First-principles data

Na2Li3FeO4 (space group #58) by r2SCAN+U → ratio of bulk to shear moduli (K/G) 1.60, longitudinal speed of sound 6.89 km/s, transverse sound velocity 4.03 km/s, average sound speed v_avg 4.46 km/s, Debye temperature TD 604 K, κL,min 1.7 W/m·K
La2Ni4GaP3 (space group #115) by DFT-r2SCAN (remark: metallic, and in good metals electrons carry most of the heat) → ratio of bulk to shear moduli (K/G) 1.90, longitudinal speed of sound 5.67 km/s, transverse sound velocity 3.16 km/s, average sound speed v_avg 3.52 km/s, Debye temperature TD 418 K, κL,min 1.1 W/m·K
Ba2AuSi3 (space group #69) by DFT-r2SCAN (remark: metallic, and in good metals electrons carry most of the heat) → ratio of bulk to shear moduli (K/G) 1.41, longitudinal speed of sound 4.55 km/s, transverse sound velocity 2.75 km/s, average sound speed v_avg 3.04 km/s, Debye temperature TD 304 K, κL,min 0.63 W/m·K
TaFe4Ga (space group #216) by DFT-r2SCAN (remark: metallic, and in good metals electrons carry most of the heat) → ratio of bulk to shear moduli (K/G) 1.71, longitudinal speed of sound 5.27 km/s, transverse sound velocity 3.02 km/s, average sound speed v_avg 3.36 km/s, Debye temperature TD 426 K, κL,min 1.1 W/m·K
KB5O6(OH)4·2H2O (space group Aea2) by r2SCAN+rVV10 → ratio of bulk to shear moduli (K/G) 2.92, longitudinal speed of sound 4.76 km/s, transverse sound velocity 2.31 km/s, average sound speed v_avg 2.59 km/s, Debye temperature TD 355 K, κL,min 1.1 W/m·K
hexagonal Al4SiC4 by DFT-r2SCAN → ratio of bulk to shear moduli (K/G) 1.33, longitudinal speed of sound 10.9 km/s, transverse sound velocity 6.69 km/s, average sound speed v_avg 7.38 km/s, Debye temperature TD 982 K, κL,min 2.7 W/m·K
Sr4GeSi (space group #166) by DFT-r2SCAN → ratio of bulk to shear moduli (K/G) 1.56, longitudinal speed of sound 4.10 km/s, transverse sound velocity 2.41 km/s, average sound speed v_avg 2.67 km/s, Debye temperature TD 238 K, κL,min 0.45 W/m·K
Ba4ZrN4 (space group P-1) by DFT-r2SCAN → ratio of bulk to shear moduli (K/G) 2.81, longitudinal speed of sound 3.83 km/s, transverse sound velocity 1.88 km/s, average sound speed v_avg 2.11 km/s, Debye temperature TD 223 K, κL,min 0.53 W/m·K
Cu3PSe3S (space group #8) by DFT-r2SCAN → ratio of bulk to shear moduli (K/G) 2.40, longitudinal speed of sound 4.76 km/s, transverse sound velocity 2.46 km/s, average sound speed v_avg 2.76 km/s, Debye temperature TD 305 K, κL,min 0.74 W/m·K
BaEr4Si5O17 (space group #11) by DFT-r2SCAN → ratio of bulk to shear moduli (K/G) 2.17, longitudinal speed of sound 5.96 km/s, transverse sound velocity 3.19 km/s, average sound speed v_avg 3.56 km/s, Debye temperature TD 449 K, κL,min 1.2 W/m·K
La2ScRh4Sb3 (space group P-4m2) by DFT-r2SCAN (remark: metallic, and in good metals electrons carry most of the heat) → ratio of bulk to shear moduli (K/G) 4.29, longitudinal speed of sound 4.26 km/s, transverse sound velocity 1.80 km/s, average sound speed v_avg 2.03 km/s, Debye temperature TD 217 K, κL,min 0.56 W/m·K
Cs2LiNp3O12 (space group R-3m) by DFT-r2SCAN → ratio of bulk to shear moduli (K/G) 1.82, longitudinal speed of sound 3.65 km/s, transverse sound velocity 2.05 km/s, average sound speed v_avg 2.29 km/s, Debye temperature TD 262 K, κL,min 0.64 W/m·K